First-principles data

At the DFT (LDA) level, the (110) surface plane of Si2CGe (Fmm2, no. 42) (t_film = 13.0 Å) (remark: doubtful: it includes the strain energy of another functional's geometry) shows a surface energy σ of 1.18 J/m².

According to DFT (LDA), Cs2MgZnTl2F8 (Amm2) has a formation energy of -2.97 eV per atom.